We ran PBE on Li4Au2GaPb (R3m) (-1% biaxial strain in the (10-10) plane) and found that its lattice strain perpendicular to the (10-10) planes is 1.007 %.
When bütschliite C2CaK2O6 (-2% biaxial strain parallel to (10-10)) is calculated with PBEsol, the lattice strain perpendicular to the (10-10) planes is 1.260 %.
We ran PBEsol on rhombohedral CdHgSTe (R3m) (-1.5% biaxial strain parallel to (10-10)) and found that its lattice strain perpendicular to the (10-10) planes is 1.676 %.
When rhombohedral Cd5SSe6Zn2 (R3m) (+3% biaxial strain parallel to (10-10)) is calculated with PBEsol, the lattice strain perpendicular to the (10-10) planes is -3.059 %.